Calculated properties

At the CCSD(T)//ωB97X-D3(BJ) level, the gas-phase dissociation SbH2(OSiMe3) → SbH2 + OSiMe3 (remark: not checked against measurements) shows a bond dissociation energy at 0 K of 3.52 eV.
According to PBEsol, a cluster of 5 manganese atoms on a bare (10$\bar{1}$0)-oriented wurtzite ZnO substrate (lowest-energy geometry found, no chemical reaction with the support) (remark: the same calculation in r2SCAN+rVV10 missed its lab check; the intact adatom is only metastable; the flat form isn't level) has a binding energy per atom against isolated adatoms (positive if bound) of 0.30 eV.
According to harmonic transition-state theory on r2SCAN+rVV10//rev-vdW-DF2, the reaction Ru(EtCp)(dmpd)* → Ru(dmpd)* + (EtCp)* on Ru(10-11) (dmpd: 2,4-dimethylpentadienyl) (remark: the same calculation in rev-vdW-DF2 missed its lab check on barriers; a lower path, on which other bonds change too, may exist; DFT didn't follow the whole path) has a log10 of the forward rate constant in s⁻¹ (200 °C) of -1.5, a log10 of the forward rate constant in s⁻¹ (300 °C) of 1.1, a log10 of the forward rate constant in s⁻¹ (400 °C) of 3.0, a log10 of the backward rate constant in s⁻¹ (300 °C, per site at unit coverages) of -31.3 and a log10 of the reaction probability per collision from the gas (300 °C) of 0.0.
According to HSE06, Al on Zr's site next to La on Zr's site in HfZrO4 (Pc) (polar orthorhombic phase, Hf and Zr in alternate (001) planes, charge -1, spin 1/2, about C1 symmetry, nucleus: La with 8 O at 2.31 to 2.90 Å, part of the defect, 4.48 Å from the atom with the most spin) (remark: this charge is never the stable one; the isotropic part lacks core polarization) has a principal ¹³⁹La hyperfine value (smallest in size) of 48.1 MHz, a principal ¹³⁹La hyperfine value (middle in size) of 48.7 MHz and a principal ¹³⁹La hyperfine value (largest in size) of 119 MHz.